DFT results

Calculations on the reaction Si(CH3)2(OC(CF3)(CHC(CF3)(O)))* → hfac* + Si(CH3)2* on Ru(0001) (hfac: hexafluoroacetylacetonate) with rev-vdW-DF2 yield a silicon-oxygen distance in the activated complex (bond being broken) of 2.13 angstrom, a ν‡ (magnitude of the imaginary frequency, fixed slab) of 21 1/cm, a transition-state net Bader charge of the adsorbate of -0.89 e and a zero-point energy correction to the forward activation energy of -0.03 eV.